Simulation summary

Within DFT-r2SCAN, ScIrCoSi in F-43m, cubic is found to have a net magnetization of 0.25 Bohr magnetons per atom.

Zr2VS4Te2 in Cm, monoclinic (applied [010]–[001] shear of +3%) was studied in HSE06+D3(BJ), where its net magnetization equals 0.20 Bohr magnetons per atom.

In the lab, CrPt3 (Cu3Au type, Pm-3m) shows a saturation moment per atom of 0.545 μB (0 K, ordered state). Within DFT (LDA), CrPt3 in Pmmn, orthorhombic (remark: not the ground state) is found to have a net magnetization of 0.45 Bohr magnetons per atom.

Ca2ScFe3O8 in Cm, monoclinic (same cell size and shape as Ca2ScIn3O8) was studied in DFT-r2SCAN, where its net magnetization equals 1.07 Bohr magnetons per atom.

Within DFT-HSE06, C12H36Br2P4Tc in I-42m is found to have a net magnetization of 0.02 Bohr magnetons per atom.

Within DFT (LDA), V2MnPd9 in P4/mmm, tetragonal (same cell size and shape as Nb2MnPd9) is found to have a net magnetization of 0.47 Bohr magnetons per atom.

Ti2FeN in R-3m was studied in N12, where its net magnetization equals 0.15 Bohr magnetons per atom.

Within DFT-PBEsol, monoclinic FeNbO4 in P2/c, monoclinic ((001) biaxial strain, ε = -2%) is found to have a net magnetization of 0.83 Bohr magnetons per atom.

Within DFT-HSE06, Ta2MnPd9 in I4/mmm, tetragonal (ordered, space group I4/mmm, 56% unlike pairs) is found to have a net magnetization of 0.43 Bohr magnetons per atom.

Within DFT-PBEsol, CrRuP in Pnma, orthorhombic ((001) biaxial strain, ε = +0.8%) is found to have a net magnetization of 0.00 Bohr magnetons per atom.

Zr2MnPt9 in P4/mmm, tetragonal was studied in BEEF-vdW, where its net magnetization equals 0.38 Bohr magnetons per atom.

Sc2Mn4SiGeC2 in Amm2, orthorhombic (applied [100]–[001] shear of +4.5%) was studied in DFT-r2SCAN, where its net magnetization equals 0.70 Bohr magnetons per atom.

TlAgMnSnI6 in R3 was studied in DFT (LDA), where its net magnetization equals 0.50 Bohr magnetons per atom.

Within DFT-PBEsol, Ti4Ir2Co4NiPtAl4 in I-42m, tetragonal is found to have a net magnetization of 0.18 Bohr magnetons per atom.

RbMnAs in P4/nmm, tetragonal was studied in DFT-HSE06, where its net magnetization equals 0.00 Bohr magnetons per atom.

Within DFT-HSE06, FeNiCu2 in I-4m2, tetragonal (same cell size and shape as FePtCu2) is found to have a net magnetization of 0.97 Bohr magnetons per atom.

Fe10Ga5Si in Immm was studied in mBEEF, where its net magnetization equals 1.41 Bohr magnetons per atom.

FeNiAs in P-62m was studied in PBEsol+SOC (remark: not the ground state), where its net magnetization equals 0.45 Bohr magnetons per atom.

Ni7Ge in Fm-3m, cubic was studied in DFT-HSE06, where its net magnetization equals 0.66 Bohr magnetons per atom.

Zr2TiVS8 in P-3m1 (at 2 GPa) was studied in DFT (LDA), where its net magnetization equals 0.08 Bohr magnetons per atom.

Mn4Fe5Si3 in Imm2, orthorhombic was studied in DFT-HSE06, where its net magnetization equals 2.32 Bohr magnetons per atom.

Within DFT-r2SCAN, Hf2Zr2CrN5 in Immm, orthorhombic (ferromagnetic (001) planes stacked antiferromagnetically) is found to have a net magnetization of 0.00 Bohr magnetons per atom.

Within DFT-PBEsol, NaAgMnTe2 in Cm, monoclinic (under 1.5 GPa pressure) is found to have a net magnetization of 0.00 Bohr magnetons per atom.

NdOI in P4/nmm, tetragonal (same cell size and shape as NdOAt) was studied in r²SCAN+D3(BJ) (remark: doubtful: the cell isn't fully relaxed), where its net magnetization equals 1.00 Bohr magnetons per atom.